We ran PET-MAD-S 1.6 (machine-learned potential) on Mo6SnGe in P4/mmm (remark: without LO-TO splitting) and found that its top zone-centre optical mode is 242 cm⁻¹.
We ran PET-MAD-S 1.6 (machine-learned potential) on Nb6AlIn in Pm-3 (remark: without LO-TO splitting) and found that its top zone-centre optical mode is 276 cm⁻¹.
When CuIn2PSe2 in I-4m2, no. 119 is calculated with DFT-LDA (remark: without LO-TO splitting), the top zone-centre optical mode is 320 cm⁻¹.
In experiments on SnO2 (P42/mnm), the highest zone-centre phonon is 776 cm⁻¹ (rutile, single crystal, B2g, Raman). When cassiterite (SnO2) is calculated with DFT (PBEsol) (remark: without LO-TO splitting), the top zone-centre optical mode is 733 cm⁻¹.
When Ag2SnPbTe4 in Fmm2, no. 42 is calculated with PET-OMat-S (machine-learned potential) (remark: without LO-TO splitting), the top zone-centre optical mode is 165 cm⁻¹.
When Zn3AsCl3 in Pm, no. 6 is calculated with DFT (PBEsol) (remark: without LO-TO splitting), the top zone-centre optical mode is 301 cm⁻¹.
We ran SevenNet-l3i5 (machine-learned potential) on LaTeF in P4/nmm, no. 129 (remark: without LO-TO splitting) and found that its top zone-centre optical mode is 243 cm⁻¹.
We ran DFT (PBEsol) on Cu4HF3 in Pm-3m, no. 221 (remark: without LO-TO splitting) and found that its top zone-centre optical mode is 279 cm⁻¹.
We ran DFT (PBEsol) on ZnRhSi2 in P4/nmm, no. 129 (remark: without LO-TO splitting) and found that its top zone-centre optical mode is 457 cm⁻¹.
We ran PET-OMAD-S (machine-learned potential) on TaAg3Al2 in P63/mmc (remark: without LO-TO splitting) and found that its top zone-centre optical mode is 313 cm⁻¹.
When C8H6Se2 in P21/c, no. 14 (on the lattice of C8H6S2) is calculated with rVV10 (remark: without LO-TO splitting), the top zone-centre optical mode is 3176 cm⁻¹.
When ScPtAgAl in F-43m, no. 216 is calculated with HSE06 hybrid DFT (remark: without LO-TO splitting), the top zone-centre optical mode is 261 cm⁻¹.